First-principles data

compound, system, method, remark, result
borophosphosilicate glass (BPSG) with 3 B and 2 P atoms per 14 Si atoms (Si28B6P4O75 cell), "reaction P-O + H2S → P-SH + H-O of one molecule with one P-O bond, at one 1.59 Å bond picked as typical, with the attacked P bonded to 4 O, and the leaving O to 1 P and 1 Si at an angle of 129° to the bond", r²SCAN+rVV10, the glass is a bond-switching model, zero-point energy correction to the pre-reaction complex energy (relative to the free gas and the empty glass) 0.09 eV; reaction-energy zero-point correction ΔZPE (free gas and pristine glass as reference) 0.14 eV
hydrogen-free silicon oxycarbide glass with 9 atomic percent carbon (simulated as Si42C10O64), "reaction Si-O + HBr → Si-Br + H-O of one molecule with one Si-O bond, at one 1.68 Å bond picked for a low transition state, with the attacked Si bonded to 3 O and 1 C, and the leaving O to 2 Si at an angle of 125° to the bond", r²SCAN+rVV10, the glass is a bond-switching model, zero-point energy correction to the pre-reaction complex energy (relative to the free gas and the empty glass) 0.04 eV; zero-point energy correction to the transition-state energy relative to the free gas and the empty glass 0.05 eV; reaction-energy zero-point correction ΔZPE (free gas and pristine glass as reference) 0.15 eV
amorphous phase of TiSi2O6, "reaction Si-O + NH3 → Si-NH2 + H-O of one molecule with one Si-O bond, at one 1.6 Å bond picked as typical, with the attacked Si bonded to 4 O, and the leaving O to 1 Si and 2 Ti at angles of 100° and 151° to the bond", r²SCAN+rVV10, a learned potential made the glass; other bonds change too; includes a lasting rearrangement of the glass, zero-point energy correction to the pre-reaction complex energy (relative to the free gas and the empty glass) 0.16 eV
a-SiO_x with x = 1.5 (simulation cell: Si44O66), "reaction Si-O + HCl → Si-Cl + H-O of one molecule with one Si-O bond, at one 1.66 Å bond picked for a low transition state, with the attacked Si bonded to 3 O and 1 Si, and the leaving O to 2 Si at an angle of 121° to the bond", r²SCAN+rVV10, the glass is a bond-switching model, zero-point energy correction to the pre-reaction complex energy (relative to the free gas and the empty glass) 0.06 eV; reaction-energy zero-point correction ΔZPE (free gas and pristine glass as reference) 0.14 eV